Calculated properties

compound; space group; system; theory; remark; result
In₃Al₄NAs₆; R3m; -; r2SCAN+rVV10; doubtful: it includes the strain energy of another functional's geometry; formation energy per atom -0.33 eV per atom
Sr₂ZnWO₆; P2₁/c; uniaxial [010] strain of -0.75%; HSE06@PBE; -; calculated direct band gap 5.112 eV
TaTiSi₂; Pmc2₁; fixed ZrTiSi₂ cell; rev-vdW-DF2; doubtful; DOS at the Fermi level 0.501 states/eV per atom
TiNi₁₅Al₄; P4/mmm; -; EAM (force field); -; V/N 12.1 A^3/atom